crystal & symmetry & system & theory & remark & result \\
\hline
(100)-oriented Pd5Zn2Si surface & Pbam & 10.7 Å thick & HSE06 & - & N(E) within ~0.2 eV of EF 0.219 states/eV per atom \\
(110)-oriented Pt4Ni surface & I4/m & 12.9 Å thick & HSE06 & - & N(E) within ~0.2 eV of EF 0.403 states/eV per atom; spin polarization near the Fermi level -26.90 %; max. atomic spin moment ms 1.508 μB \\
(100)-oriented Nb2Ti3C5 surface & C2/m & 8.9 Å thick & PBEsol & - & N(E) within ~0.2 eV of EF 0.351 states/eV per atom \\
Au4Cu5Zn & C2/m & (100) surface, 13.4 Å film & r2SCAN+SOC & doubtful & N(E) within ~0.2 eV of EF 0.296 states/eV per atom \\
Pd3Se & Cmcm & (110) surface, 13.6 Å film & r2SCAN-L & - & N(E) within ~0.2 eV of EF 0.599 states/eV per atom \\
(100)-oriented Ti2W2CN surface & I-4m2 & 8.4 Å thick & r2SCAN & - & N(E) within ~0.2 eV of EF 0.692 states/eV per atom \\
ZrCu2Si2 & I4/mmm & - & r2SCAN & - & N(E) within ~0.2 eV of EF 0.244 states/eV per atom \\
trinickel phosphide (Ni3P) & Cmcm & (001) surface plane, 9.9 Å thick & HSE06 & - & N(E) within ~0.2 eV of EF 0.379 states/eV per atom \\
(10-10)-oriented ScCu3Ga2 surface & P63/mmc & 3.6 Å thick & r2SCAN & doubtful & N(E) within ~0.2 eV of EF 0.660 states/eV per atom \\
(100)-oriented MgZr3 surface & Pmmn & 10.3 Å thick & LDA & - & N(E) within ~0.2 eV of EF 1.051 states/eV per atom \\
(010)-oriented IrTe5 surface & C2/m & 10.2 Å thick & HSE06 & - & N(E) within ~0.2 eV of EF 0.417 states/eV per atom \\
Ti4FeNi & Cmmm & (100) surface, 8.4 Å film & PBEsol & - & N(E) within ~0.2 eV of EF 1.084 states/eV per atom \\